First-principles data

We ran r2SCAN+rVV10 on Tl₃BaCd₂Cl₃F₆ (Cmcm) and found that its magnetic moment per atom is 0.0 μ_B/atom.
We ran r2SCAN+rVV10 on CsNi₈Cu₁₂Te₄ (P4/mmm) and found that its rigidity modulus is 26 GPa and its Young modulus is 67 GPa.